DFT results

crystal & theory & remark & result \\
\hline
P4/mmm TiAl(110) on F-43m ZnS(110) & r2SCAN+rVV10 & this method failed a lab check: work of separation & work of separation W_sep 1.39 J m⁻² \\
MgO(100)/FeSe2(010) junction, lattice match 2 & r2SCAN+rVV10 & - & work of separation W_sep 0.386 J m⁻²; minimum distance across the interface d_min 2.90 angstrom; interfacial dipole shift -0.262 eV \\
Fm-3m BaF2(110) on F-43m InP(110) & r2SCAN+rVV10 & - & work of separation W_sep 0.674 J m⁻²; minimum distance across the interface d_min 2.23 angstrom; interfacial dipole shift -2.70 eV \\
BaTe(100)/Zr3GeO8(001) junction & r2SCAN+rVV10 & - & work of separation W_sep 0.756 J m⁻²; minimum distance across the interface d_min 2.81 angstrom; interfacial dipole shift -0.800 eV \\
P21/m MoTe2(001) on Pm-3m ScF3(110) & r2SCAN+rVV10 & this method failed a lab check: work of separation & work of separation W_sep 0.164 J m⁻² \\
NiO(100)/monoclinic Ga2O3(100) junction & r2SCAN+rVV10 & - & work of separation W_sep 2.29 J m⁻²; minimum distance across the interface d_min 2.00 angstrom; interfacial dipole shift -0.391 eV \\
rhombohedral LaAlO3(10-11)/WS2(0001) junction, lattice match 2 & r2SCAN+rVV10 & - & work of separation W_sep 0.400 J m⁻²; minimum distance across the interface d_min 2.96 angstrom; interfacial dipole shift 0.0258 eV \\
Fm-3m Xe(110) on P212121 GeF2(011) & r2SCAN+rVV10 & - & work of separation W_sep 0.113 J m⁻²; minimum distance across the interface d_min 3.46 angstrom; interfacial dipole shift -0.108 eV \\
LiCl(100)/CuGaSe2(103) junction & r2SCAN+rVV10 & - & work of separation W_sep 0.196 J m⁻²; minimum distance across the interface d_min 2.34 angstrom; interfacial dipole shift -1.02 eV \\
F-43m BeTe(100) on P-4m2 Ga2AsP(001) [zincblende (100)], fit 4 & r2SCAN+rVV10 & - & work of separation W_sep 2.20 J m⁻²; minimum distance across the interface d_min 2.19 angstrom; interfacial dipole shift 0.288 eV \\
F-43m CdS(110) on F-43m TiNiSn(110) & r2SCAN+rVV10 & - & work of separation W_sep 2.12 J m⁻²; minimum distance across the interface d_min 2.23 angstrom; interfacial dipole shift 0.309 eV \\
VN(100)/IrSi(011) junction & r2SCAN+rVV10 & - & work of separation W_sep 1.98 J m⁻²; minimum distance across the interface d_min 1.82 angstrom; work function of VN minus that of IrSi -1.06 eV \\
LaB6(111)/trigonal La2O3(0001) junction, lattice match 2 & r2SCAN+rVV10 & this method failed a lab check: work of separation & work of separation W_sep 0.925 J m⁻² \\
cubic CuI(110)/cubic CdSe(110) junction & r2SCAN+rVV10 & - & work of separation W_sep 0.718 J m⁻²; minimum distance across the interface d_min 2.36 angstrom; interfacial dipole shift -0.0350 eV \\
P63/mmc Na3Sb(0001) on Pn-3m SiC2N4(111) & r2SCAN+rVV10 & - & work of separation W_sep 0.833 J m⁻²; minimum distance across the interface d_min 2.41 angstrom; interfacial dipole shift -0.747 eV \\
Fm-3m Pd(111) on Pbcm PbO(100) & r2SCAN+rVV10 & this method failed a lab check: work of separation & work of separation W_sep 1.29 J m⁻² \\